Simulation summary

formula; space group; system; functional; remark; result; lab value
Hf₂Ti₄C₃N₃; P1, triclinic; Si_C center (site 3 of 3), substituted fraction x = 1/6; r2SCAN; -; substitution energy 3.8 eV; -
TlBiS₂; R3̄m, rhombohedral; P_S center, +1.5% equibiaxial strain parallel to (0001), P doping level 12.5%; PBE; doubtful; "total magnetization of the cell 0.131 μ_B; highest spin magnetic moment among all atomic sites 0.025 μ_B"; -
ordered AlP₀.₅As₀.₅; R3m, rhombohedral; -; MACE-MPA-0 (machine-learned potential); -; "Hill-averaged shear modulus G_H 39.02 GPa; E_Hill 102.4 GPa; elastic stiffness constant C11 152.0 GPa; elastic stiffness constant C12 64.47 GPa; elastic stiffness constant C13 55.79 GPa; elastic stiffness constant C33 162.3 GPa"; -
Nb2O5; Pmmn; -; rSCAN; -; computed energy gap 2.6 eV; Nb2O5 (phase not stated): band gap 3.4 eV (n-type)
(110)-oriented cubic AlP surface; -; 7.8 Å thick film; LDA; -; computed min. direct gap 1.750 eV; bulk AlP (cubic, F-43m): smallest direct gap 3.6 eV (4.2 K, at Γ point)
(001)-oriented rock-salt MnO surface; -; 8.7 Å thick film; rigid-ion Morse (force field); not the ground state; γ_surf 1.0 J/m^2; -
IrPtRh₄Co₆; P1, triclinic; -; r2SCAN; -; magnetization M 1.4 μB/atom; -
ZrTe₂; P3̄m1, trigonal; neutral Liᵢ center, 27-atom supercell; PBE+D3(BJ); -; DOS within ~0.4 eV of E_F 0.359 states/eV per atom; -
In4AsPSb2; Pm; -; PET-OMat-S+D3(BJ) (machine-learned potential); -; atomic volume 31 Å^3/atom; -
GeSi4C; P3m1; neutral C interstitial, 24-atom cell, from the pure elements; r2SCAN; -; formation energy 2.6 eV; -
ordered Ge₀.₇₅Sn₀.₂₅; R3m, rhombohedral; -; PBE; -; DOS within ~0.2 eV of E_F 0.076 states/eV per atom; -
BiSbSe3; R3m; -; PET-OMAD-S+D3(BJ) (machine-learned potential); -; elastic stiffness constant C44 41.83 GPa; -
Ga2AsN; P-4m2; -; PBEsol; -; "D_calc 5.779 g cm⁻³; mean nearest-neighbor separation 2.133 Å; average distance between As and its 4 nearest neighbours 2.368 Å; average distance between N and its 4 nearest neighbours 2.055 Å"; -
(0001)-oriented FeCo₂ surface; P3̄m1, trigonal; 18.2 Å thick film; PBE+D2; -; "DOS within ~0.2 eV of E_F 1.146 states/eV per atom; DOS spin polarization near E_F -65.22 %; highest spin magnetic moment among all atomic sites 2.438 μ_B"; -
Zr₂Zn; -; (100) thin film, approximately 8 Å thick, with Au on the outermost Zn sites; r2SCAN; -; WF 3.6 eV; -
Ta3V3AsP5; Cm; -; PBE; doubtful: it includes the strain energy of another functional's geometry; heat of formation -0.8 eV per atom; -